Compound; Space group; Method; Result
Ta₄Sb; I4/m, no. 87; r²SCAN; worst-axis ρ_0λ 33.9 ×10⁻¹⁶ Ω m²
RbLiZnCl₄; P2₁/m, no. 11; r2SCAN+rVV10; "mean net atomic charge of Rb from Bader analysis 0.88 e; mean net atomic charge of Li from Bader analysis 0.91 e; mean net atomic charge of Zn from Bader analysis 1.15 e; mean net atomic charge of Cl from Bader analysis -0.74 e"
K₂MnCl₄·2H₂O; I-42m, no. 121; r2SCAN+U; spacing between the uppermost valence band and the next one of like spin 0.49 eV
LaFe₅P₃; Cmcm, no. 63; r²SCAN; volume per atom 14 Å^3/atom
Sr₂MgCu₄Ge₃; P-4m2, no. 115; r²SCAN; "real dielectric function ε_1(633 nm) -6.0; imaginary part of the relative permittivity at 633 nm 11"
Na3MnIn3Cl8; R-3m; r2SCAN+U+rVV10; net magnetization 0.0 μB per atom
BaAgNpSe3; Cmcm; r2SCAN+rVV10 shifted to the HSE06 gap; "index of refraction for a-polarized light (589 nm) 2.69; refractive index n_b at 589 nm 2.76; real part of the refractive index for E ∥ c at 589 nm 2.93"
Mg2AgSn; P21/m; r²SCAN; "d_NN(Mg–Ag) 2.79 angstrom; d_NN(Ag–Sn) 2.86 angstrom; d_NN(Mg–Sn) 2.93 angstrom"
Ta6GaSb; Pm-3; r²SCAN; "ħω_p 3.83 eV; square root of the mean-square Fermi velocity 2.63 ×10⁵ m/s; interconnect figure of merit ρλ 10.5 ×10⁻¹⁶ Ω m²"
SrNiPtGa₂; P4/nmm, no. 129; r²SCAN; "average volume of strontium atoms by Bader partitioning 17.7 Å^3; average volume of nickel atoms by Bader partitioning 16.9 Å^3; average volume of platinum atoms by Bader partitioning 27.2 Å^3; average volume of gallium atoms by Bader partitioning 16.0 Å^3"
Y₂Ni; Cmc2₁, no. 36; r²SCAN; "Fermi-level DOS projected onto Y 4d orbitals (per eV per Y atom) 0.99; Fermi-level DOS projected onto Ni 3d orbitals (per eV per Ni atom) 0.37"
Cs2SiH5F; I4mm; r2SCAN shifted to the HSE06 gap; "refractive index in the long-wavelength limit 1.66; ion-clamped dielectric constant 2.76; real part of the complex refractive index at 589 nm 1.69; double refraction at long wavelengths 0.029; optical anisotropy Δn (589 nm) 0.035; V_d 33"
Ba₂Y₃Te₆; C2/m, no. 12; r2SCAN+rVV10; computed E_gap 0.0 eV
Ca₂MgAu₂; P4/mbm, no. 127; r²SCAN; density of states at the Fermi level 0.52 per eV per atom
CdGaBO4; I-4; r²SCAN; "unsigned quadrupole coupling constant (QCC) of O 4.75 MHz; highest zero-field quadrupole resonance frequency of the O nuclei 1.28 MHz"
Y₂Ru₂Sn; Immm, no. 71; r²SCAN; "Fermi-level DOS projected onto Y 4d orbitals (per eV per Y atom) 0.50; Fermi-level DOS projected onto Ru 4d orbitals (per eV per Ru atom) 0.78; Fermi-level DOS projected onto Sn 5s orbitals (per eV per Sn atom) 0.024; Fermi-level DOS projected onto Sn 5p orbitals (per eV per Sn atom) 0.44"